## HfCp(NMe2)3 adsorbed on bare GaAs(110), coverage 0.74 per nm², intact
rev-vdW-DF2//r²SCAN+rVV10 results
remark: the same calculation in r2SCAN+rVV10 missed its lab check
E_ads (negative for stable adsorption): -1.04 eV

## bare CoSi2(111), ending in a Si-Co-Si trilayer, Cl atom (in AlCl2; bonded to Al; one of 2 alike) of reacted AlMeCl2 (split into AlCl2 (on Co) and CH3 (on Si)), coverage 0.91 per nm²
RPBE ΔSCF on r²SCAN+rVV10 geometries results
remark: its lab check passed, but had no case like this; other products may be lower
BE(Cl 2p3/2) relative to the Fermi edge with single-line experimental calibration: 198.31 eV

## dissociation of adsorbed CH₃C into adsorbed CH₂C and H on Rh(100)
harmonic transition-state theory on optB88-vdW//rev-vdW-DF2 results
remark: the same calculation in rev-vdW-DF2 missed its lab check on barriers
log10 of the forward rate coefficient in s⁻¹ at 200 °C: 5.5
log10 of the forward rate coefficient in s⁻¹ at 300 °C: 6.7
log10 of the forward rate coefficient in s⁻¹ at 400 °C: 7.6
log10 of the reverse rate coefficient in s⁻¹ per surface site at 300 °C, for unit coverages of the reacting species: 7.9

## Si(110) surface with each topmost Si atom bonded to one H atom, etch step (*Si)Si(OH)3 + H2O(g) + NH3(g) → *SiH + NH3(g) + Si(OH)4(g) (H2O breaking the last Si-Si back bond, with NH3 as the proton's relay; once the site has reacted with 2 H2O), supercell cross-section 1.25 nm²
HSE06-D3(BJ)//r²SCAN+rVV10 with a CCSD(T) cluster correction results
remark: not checked against measurements; may include the relief of strain in an etched pit
overall reaction energy (isolated reactants to isolated products): -2.45 eV
energy of reaction from infinitely separated reactants to surface-bound products prior to desorption: -3.21 eV
energy cost of releasing both volatile products from the surface into the gas phase: 0.76 eV

## orthorhombic lead zirconate, Fe replacing Zr
r²SCAN with HSE06 band edges results
remark: a further charge may be stable; this method missed its lab check
upper limit of the stable charge-state range: 3 e

## hydroxylated monoclinic HfO2(001), with 7.6 bridging OH per nm², reaction O-H* + O-Zr(C5H5)(NMe2)2* → (O)2Zr(C5H5)(NMe2)* + HNMe2 (later ligand exchange; following O-H* + ZrCp(NMe2)3 → O-Zr(C5H5)(NMe2)2* + HNMe2; the grafted Zr is bonded to two O and one OH of the surface), 1.06 nm² cell
r²SCAN+rVV10 results
ZPVE correction to the reaction energy to the separated products: -0.03 eV

## SrTiO₃ (perovskite, 8 f.u. cell, 6 Nd in place of Sr, 6 Al in place of Ti), one quasi-random cell, stress-free, space group Amm2, pseudocubic axes a ≤ b ≤ c
PBEsol on r²SCAN+rVV10 geometries results
remark: not checked against measurements
average Born effective charge of Sr along the a axis: 2.49 e
mean strontium dynamical effective charge along the b axis: 2.85 e
average Born effective charge of Sr along the c axis: 2.85 e
average Born effective charge of Nd along the a axis: 4.11 e
mean neodymium dynamical effective charge along the b axis: 4.20 e
average Born effective charge of Nd along the c axis: 4.20 e

## La₂Si₂O₇ (amorphous), reaction Si-O + HCl → Si-Cl + H-O of one molecule with one Si-O bond, one bond chosen as representative, 1.66 Å long, coordination 4 O at the attacked Si and 2 Si at the leaving O, angle at that O 118°
r²SCAN+rVV10 results
remark: this method missed its lab check on reaction energies; a learned potential made the glass; other bonds change too; the search is unsure in glasses with a metal; the molecule splits at another bond first
reaction energy ΔE referenced to the isolated molecule and the bare glass, negative if favorable: 1.26 eV

## α-quartz silica, F–vacancy defect pair (F_O–V_O), μ_tot(q = +3) = 0 μB, μ_tot(q = +2) = 1 μB, q = +3 in a metastable atomic configuration
HSE06 hybrid DFT results
remark: one charge is never the lowest (negative U); the pair isn't bound at some charges; an unsure charge correction
configuration coordinate displacement ΔQ for the +3/+2 transition: 4.67 amu^½ Å
maximum atomic displacement between charge states +3 and +2: 0.72 angstrom

## Ni₂Al₃ in No. 164, Pᵢ diffusion, P on the Al site with that atom kicked out in the ground state, along the fastest diffusion direction, in the (001) plane
r²SCAN + harmonic transition-state theory results
remark: not checked against measurements; one saddle of the network is mostly a move of host atoms, with an assumed prefactor; most of the impurity would be trapped at vacancies, so a measured diffusivity would be lower
log10 of the diffusion coefficient in m²/s at 100 °C: -19.6
log10 of the diffusion coefficient in m²/s at 400 °C: -13.7
log10 of the diffusion coefficient in m²/s at 800 °C: -11.1
activation energy for diffusion from the Arrhenius slope at 400 °C: 0.96 eV
common logarithm of the diffusion frequency factor D₀ in m²/s at 400 °C: -6.5

## MgO in Fm-3m, Pd on Mg's site, charge +2, no free-carrier scattering, 1e20 defects/cm³, 300 K, relaxation-time approximation
r²SCAN + T-matrix and Boltzmann transport results
remark: this method missed its lab check on dopants that give free carriers; the defect's scattering is probably a little low
cut-off frequency below which phonon modes account for 50% of the lattice heat conduction: 6.1 THz
mean free path below which phonons carry 50% of the heat: 25 nm

## antipolar orthorhombic (Pbca) ZrO2 with Al on 12.5% of the cation sites and compensating vacancies on 3.12% of the O sites, with the dopants filling adjacent cation planes in turn, normal to the polar phase's b axis, stress-free, Zr28Al4O62 cell
DFT (PBEsol) results
remark: not checked against measurements
shortest axis of the pseudocubic unit cell: 4.967 angstrom
intermediate pseudocubic lattice parameter: 5.040 angstrom
largest of the three pseudocubic cell lengths: 5.211 angstrom

## the reaction SiH3N(CH3)2* → N(CH3)2* + SiH3* on Si-terminated NiSi2(111) precovered with 3.5 N(CH3)2 per nm², 1.15 nm² cell
harmonic transition-state theory on RPBE//rev-vdW-DF2 results
remark: the layer rearranges into a higher form than its reference, and a lower one may exist; may be too fast, as any rise to the separated fragments isn't counted
base-10 logarithm of the reaction probability per incident gas molecule at 300 °C, if not blocked by the layer: -34.4

## non-crystalline In-Ga oxide of metal composition In:Ga = 1:2, Ga atom (with a share of the trapped electrons; neighbours O at 1.85, 1.90 and 1.96 Å; nearest metal In at 2.70 Å; 1.51 Å from the defect) at an O vacancy (charge 0; the missing O was bonded to 1 In and 2 Ga; nearest metals Ga at 1.5 Å, In at 1.9 Å, Ga at 2.4 Å, In at 3.2 Å and Ga at 3.6 Å)
LAK ΔSCF on r²SCAN geometries results
remark: not checked against measurements; a learned potential made the glass
core-electron binding energy shift ΔCEBE of Ga 2p from the Ga mean in the defect-free film: -0.43 eV

## gaseous Cu(CH3N(CH3)NH)(dmap), dmap: 1-dimethylamino-2-propoxide
ωB97X-D3(BJ) results
permanent electric dipole moment (μ): 3.01 D

## non-crystalline Ga-Zn oxide of metal composition Ga:Zn = 5:1, Zn atom (bonded to 4 O; 3.31 Å from the defect) at interstitial H (charge +1; as a hydroxyl; nearest metals Ga at 2.4 Å, Ga at 2.5 Å, Ga at 2.9 Å, Ga at 3.1 Å and Zn at 3.3 Å)
LAK on r²SCAN geometries results
remark: such values missed their lab check; a learned potential made the glass
electric quadrupole interaction constant C_Q(⁶⁷Zn): -24.8 MHz

## gas-phase reaction Ru(EtCp)(dmpd) + Si(NH2)4 → Ru(EtCp)(NH2) + Si(NH2)3(CH(C(CH2)(CH3))2), second reactant: a molecular model of an amino group; surface modeled: silicon nitride; dmpd: 2,4-dimethylpentadienyl
ωB97M-V//ωB97X-D3(BJ) results
remark: not checked against measurements
enthalpy change of the reaction at 298 K: 291.2 kJ/mol
Gibbs free energy of reaction at 100 °C and 1 bar: 268.5 kJ/mol
Gibbs free energy of reaction at 200 °C and 1 bar: 263.3 kJ/mol
Gibbs free energy of reaction at 300 °C and 1 bar: 258.1 kJ/mol
Gibbs free energy of reaction at 400 °C and 1 bar: 253.0 kJ/mol

## otherwise chlorine-covered germanium (001)-(2×1) surface, reaction F* + H* → HF(g) (recombinative desorption) at the two atoms of one dimer (Ge-F and Sn-H), periodic surface cell, 2.56 nm²
HSE06-D3(BJ)//r²SCAN+rVV10 with a ωB97M-V cluster correction results
remark: not checked against measurements
reaction energy to the separated products: 1.19 eV
surface reaction energy excluding product desorption: 0.57 eV
energy required to desorb the gaseous product: 0.63 eV

## hydroxyl-covered monoclinic ZrO₂(-111) with a bridging OH density of 4.5 × 10¹⁴ cm⁻², C atom (bonded to H and 2 C; one of 2 alike) of intact adsorbed pyrrole, coverage 0.75 × 10¹⁴ cm⁻²
r²SCAN on r²SCAN+rVV10 geometries results
ground-state Bader charge of C: 0.02 e
net Bader charge of the core-ionized carbon atom, core-hole charge included: -1.22 e
change in adsorbate Bader electron population from the ground state to the core-hole state (overestimates electron transfer): 0.11
full span of initial-state C 1s XPS shifts within the set of like atoms (highest − lowest): 0.11 eV

## clean Ru(0001), C atom (bonded to H, 2 C and Co; C-C 1.46 Å, C-Co 2.11 Å) of intact adsorbed CoCp2, coverage 0.99 × 10¹⁴ cm⁻²
r²SCAN+rVV10 results
remark: may be in another magnetic state
length of the C–H bond: 1.08 angstrom
height relative to the topmost heavy atom of the surface before adsorption: 2.2 angstrom

## gas-phase oxidative addition RhCp + H2S → RhHCp(SH)
CCSD(T)//ωB97X-D3(BJ) results
remark: the same calculation in ωB97M-V missed its lab check on transition metals' reaction enthalpies
enthalpy change of the reaction at 298 K: -221.6 kJ/mol

## TiTaN₂ in No. 141, neutral vacancy on the Ta sublattice, reconstructed defect, one titanium atom vacating its site to become an antisite on the tantalum sublattice, elemental reference state for the missing Ta
RPBE on rescaled r²SCAN geometries results
remark: not checked against measurements; the real crystal is probably full of vacancies, unlike this ideal one
energy of formation: -0.42 eV

## aqueous conversion of [Cu(NH3)4(H2O)]³⁺ (square pyramidal, singlet) to [Cu(NH3)4(H2O)2]³⁺ (octahedral, triplet), stoichiometry completed with H₂O(l)
PBE0-D3(BJ)/SMD//B3LYP-D4 with no outer waters results
remark: not checked against measurements
standard Gibbs energy difference (products − reactants) at 25 °C: 21.4 kJ/mol

## HCOOH* → COOH* + H* on EtCp-precovered Ir(111) (1.2 EtCp/nm²), cell cross-section 1.61 nm^2
optB88-vdW//rev-vdW-DF2 results
remark: the same calculation in rev-vdW-DF2 missed its lab check on clean surfaces' barriers
transition-state energy relative to the adsorbed reactant: 0.63 eV
Ea,rev (from separately adsorbed products): 1.27 eV

## bixbyite indium oxide in No. 206, C–W defect pair (C_O–W_In), charge +3, on the In site with 6 O at 2.13 to 2.23 Å, atom: O with 1 C at 1.53 Å, 1 W at 2.01 Å and 1 In at 2.47 Å, 1.5 Å from the defect
r²SCAN ΔSCF results
remark: such values missed their lab check
O 1s binding energy shift with respect to the pristine bulk: 3.02 eV
initial-state contribution to the O 1s core-level shift relative to the perfect crystal: 3.14 eV
final-state term of the O 1s CLS (referenced to the defect-free bulk): -0.12 eV

## HF-induced splitting of WO₂(OH)-OWO₂OH (WO₃ model cluster) at its W–O bond under aqueous conditions, 3 additional explicit water molecules, 1 M etchant, pathway in which the metal first binds the incoming group
ωB97M-V/SMD//B3LYP-D4 results
remark: this method missed its lab check; the metal has fewer neighbors than in many solids, so may react far more easily than its film; the metal may hold too few waters; ωB97M-V's barriers on metals are below measured ones; forms with a further bridge, which can be much lower, were left out
ΔE‡_elec(gas) contribution to ΔG‡ (25 °C): -53.5 kJ/mol
contribution of implicit solvation to the free energy of activation at 25 °C: 127.8 kJ/mol
ΔZPE term of the free-energy barrier ΔG‡ at 25 °C: -16.3 kJ/mol
thermal correction to ΔH‡ at 25 °C (ZPE not included): -2.0 kJ/mol

## gallium nitride, Al–vacancy defect pair (Al_Ga–V_N), total magnetic moment 1 μB for q = +2 and 0 μB for q = +1
DD-r²SCAN results
remark: one charge is never the lowest (negative U); the pair isn't bound at some charges
(2+/+) level relative to the valence band maximum: 0.74 eV
(2+/+) level's depth below the conduction band minimum: 2.95 eV

## In-Ga-Zn oxide (amorphous, 5:1:6 metal atomic ratio), O atom (bonded to 2 In and 2 Zn; 2.73 Å from the defect) at an O vacancy with one H 3.7 Å away (charge -1; as H on metal; the missing O was bonded to 2 In and 2 Zn; the metals nearest to the vacant site are Zn at 1.8 Å, In at 2.0 Å, Zn at 2.3 Å, In at 2.7 Å and In at 3.4 Å)
HSE06 on r²SCAN geometries results
remark: such values missed their lab check; a learned potential made the glass; it may ionize in a larger cell; metals trap two of the electrons, and in HSE06 such forms are almost never as stable as charge +1
¹⁷O quadrupole coupling C_Q (eQV_zz/h): -1.96 MHz

## first intermediate along the aqueous pathway for HF cleavage of the Hf-O bond of Hf(OH)F₂-OHf(OH)₃ with H₃O⁺ present (HfO₂ cluster), 3 further explicit waters, etchant at 1 mol/L, its parts already together, a path on which the metal first binds the new group; at this point: with the bond whole and a new group other than water on the metal
B3LYP-D4/C-PCM results
Hf–O distance to the leaving group: 1.961 angstrom

## hydrogen atom adsorbed on Al/Rh-terminated RhAl (110) at an AlCl precoverage of 4.9 per nm², cell cross-section 1.01 nm^2
rev-vdW-DF2 results
shortest H-Rh distance (adsorbate H, surface Rh): 1.83 angstrom
shortest H-Al distance (adsorbate H, surface Al): 2.02 angstrom

## molybdenum mononitride in No. 62, Br bound to the Mo vacancy, V_Mo-trapped Br, 5 Mo/6 N coordination, host N relaxed away from lattice sites, V_Mo formation counted, referenced to Br₂(g) and pure Mo
r²SCAN+rVV10 on rescaled r²SCAN geometries results
remark: not checked against measurements; the defect's cell may have distorted, which slightly raises its energy; the small cell strains the trapped impurity, raising its energy
heat of solution without zero-point correction: 6.50 eV
solution energy E_sol with r²SCAN ZPE: 6.53 eV

## Rh_Al in Al₃Ta(110) (Al-terminated, top-plane site)
rev-vdW-DF2 results
height h of Rh above the top atoms of the bare surface: -0.10 angstrom
deviation of the rhodium atom from the regular lattice position: 0.10 angstrom
distance from the rhodium atom to its nearest aluminum neighbor: 2.48 angstrom
distance from the rhodium atom to its nearest tantalum neighbor: 2.82 angstrom
partial charge on Rh from Bader analysis: -1.98 e
max. host atom displacement: 0.14 angstrom